{"compound": "amorphous InGaZnO4 of low density (5.24 g/cm³)", "system": "Ga atom (bonded to 4 O; 2.53 Å from the defect) at an O vacancy (charge +2; the missing O was bonded to 1 In, 1 Ga and 1 Zn; nearest metals Zn at 1.8 Å, In at 2.3 Å, Ga at 2.5 Å, Ga at 3.5 Å and In at 4.0 Å)", "method": "LAK on r²SCAN geometries", "remark": "such values missed their lab check; a learned potential made the glass; includes a lasting rearrangement of the glass", "⁷¹Ga quadrupole coupling C_Q (eQV_zz/h) [MHz]": -18.6}